formula & case & functional & remark & result \\
\hline
clean (0001) surface of ruthenium & Cl atom (in ClMoO2; bonded to Mo) of the adsorbed product of the step MoO2Cl2 → MoO2Cl* + Cl*, adsorbed at an areal density of 0.99/nm² & RPBE ΔSCF on r2SCAN+rVV10 geometries & its lab check passed, but had no case like this; the product may have lower forms & Cl 2p3/2 binding energy (referenced to the Fermi level, calibrated to one measured line) 198.47 eV \\
(101) surface of α-cristobalite SiO$_2$ with a single-silanol density of 4.9 nm⁻² & Cl atom (in Cl2HOZr; bonded to Zr; one of 2 alike) of the adsorbed product of the step O-ZrCl3* + H2O → O-ZrCl2(OH)* + HCl (earlier: ZrCl4 binds at O-H and loses Cl as HCl), adsorbed at an areal density of 0.61/nm² & HSE06 ΔSCF on r2SCAN+rVV10 geometries & its lab check passed, but had no case like this; the product may have lower forms & Cl 2p3/2 BE (vs. E$_{vac}$ of the adsorbate-free surface, one-point calibration to experiment) 204.21 eV \\